DFT results

triclinic CaMg<sub>3</sub>Ti<sub>4</sub>N<sub>8</sub> [P1] by PBEsol → calculated smallest direct gap 2.639 eV
CaAgBi [P63mc], at 6 GPa by HSE06 → calculated smallest direct gap 0.401 eV